Computed values

orthorhombic Fe₃Pd₄Pt (space group Pmmm, No. 47)
functional: EAM (force field)
remark: without LO-TO splitting
highest Γ-point phonon frequency: 246 1/cm

monoclinic AgNi₃SbSn₂ (space group Cm, No. 8), external pressure of 12 GPa
functional: r²SCAN
lattice parameter a: 11.68 angstrom
lattice constant b: 4.024 angstrom
lattice constant c: 4.933 angstrom
density: 9.652 g cm⁻³
mean nearest-neighbour distance: 2.476 angstrom
shortest Ni–neighbor distance in the first coordination shell: 2.430 angstrom

B2 IrAl (space group Pm-3m)
functional: WC
remark: doubtful
mean carrier speed at the Fermi energy: 3.979 10⁵ m/s

orthorhombic AlY (space group Cmcm, No. 63)
functional: AM05
near-Fermi-level density of states (DOS, window half-width ≈ 0.2 eV): 1.173 states/eV per atom
mean carrier speed at the Fermi energy: 2.707 10⁵ m/s